Computed values

Compound	System	Theory	Remark	Arrhenius activation energy Ea,des for desorption of the intact molecule, T = 250 °C [eV]	log10 of the molecular desorption rate constant in s⁻¹ at 150 °C	log10 of the molecular desorption rate constant in s⁻¹ at 250 °C	log10 of the molecular desorption rate constant in s⁻¹ at 350 °C
amorphous HfO2 with 6.7 OH per nm²	tetrakis(dimethylamido)hafnium adsorbed on a full inhibitor layer of bis(dimethylamino)dimethylsilane (bound by SiMe2(NMe2)2 + H* → SiC4H12N* + C2H7N; 1.7 per nm²), less one molecule per cell,, 1.19 nm² cell	transition-state theory on rev-vdW-DF2//r2SCAN+rVV10	not checked against measurements; one patch of a glass that a learned potential made; with estimated vibrations	1.11	5.9	8.4	10.1